When an atomically thin sheet of ordered Sr0.5Ca0.5I2 (P2/m) (1L nanosheet) is calculated with PBEsol+D3, the computed band gap is 4.0 eV. We ran HISS on Ti3Pt2PdZn2Al(010) surface (Amm2) (t_film = 12.8 Å) and found that its computed band gap is 0.0 eV. We ran DFT (PBEsol) on La2AgAs2O (C2/m) (remark: doubtful: the gap is so narrow that the bands may be crossed or inverted) and found that its computed band gap is 0.0 eV. We ran hybrid DFT (HSE06) on FeZn2(110) surface (Cmcm) (t_film = 10.2 Å) and found that its computed band gap is 0.0 eV. We ran hybrid DFT (HSE06) on ordered HfTa0.5Nb0.5Ge(001) surface (Immm) (t_film = 7.3 Å) and found that its computed band gap is 0.0 eV. We ran hybrid DFT (HSE06) on the (11-20) surface of Mn2Rh3Ge (P-3m1) (8.5 Å film) and found that its computed band gap is 0.0 eV. When yttrium fluoroselenide(11-20) surface (P63/mmc) (t_film = 9.9 Å) is calculated with hybrid DFT (HSE06), the computed band gap is 3.2 eV. When Sc4Bi2O (I4/mmm) is calculated with DFT (PBEsol), the computed band gap is 0.0 eV. We ran hybrid DFT (HSE06) on the (100) surface of CoCu4Al5 (C2/m) (10.0 Å film) and found that its computed band gap is 0.0 eV. We ran HISS on the (001) surface of MgNb2S4 (Pnnm) (6.7 Å film) and found that its computed band gap is 0.6 eV. We ran DFT-LDA on ordered MgS0.5Se0.5 (Pmmn) and found that its computed band gap is 1.8 eV. When BaPdAg2(10-10) surface (R-3m) (t_film = 8.0 Å) is calculated with HSEsol, the computed band gap is 0.0 eV.